First-principles data

formula & space group & system & experimental value & method & result \\
\hline
B2 ScAl & - & -2.4% isotropic strain within the (001) plane & - & PBEsol & density 3.226 g/cm³; mean distance to the nearest neighbour 2.889 Å; shortest distance from Al to its first shell of neighbours 2.889 Å; longest distance from Al to its first shell of neighbours 2.889 Å; strain normal to the (001) plane 4.176 % \\
zinc-blende CdSe & F-43m & - & density 5.66 g/cm³ (zinc blende), a = 6.04 Å (zincblende, 298 K) & PBE & density 5.337 g/cm³; mean distance to the nearest neighbour 2.684 Å; lattice constant a 6.199 Å; mean distance from the Se site to its 4 nearest neighbours 2.684 Å \\